DFT results

amorphous InGaZnO₄ quenched at 3 K/ps, O atom (bonded to 3 In and 1 Ga; 3.82 Å from the defect) at interstitial H (charge +1; as a hydroxyl; nearest metals Zn at 2.5 Å, Zn at 2.6 Å, In at 2.7 Å, Zn at 2.9 Å and Zn at 3.0 Å) | r²SCAN (remark: not checked against measurements; a learned potential made the glass; without the cell's charged background, about 0.2 eV higher per unit of positive charge; with the core hole its sign may differ) | initial-state ΔBE(O 1s) vs. the O mean in the defect-free film 0.45 eV | initial-state oxygen 1s core-electron binding energy minus that of the same atom without the defect 0.04 eV